Formula	Case	Theory	Remark	Energy measured from the midpoint of the two neighbouring charge states' energies (never thermodynamically stable if positive) [eV]
amorphous-phase InGaZnO4	O vacancy (charge +1; the missing O was bonded to 3 In; nearest metals In at 1.9 Å, In at 2.0 Å, In at 2.2 Å, Zn at 3.1 Å and In at 3.2 Å)	HSE06	not checked against measurements; a learned potential made the glass; it may ionize in a larger cell	0.45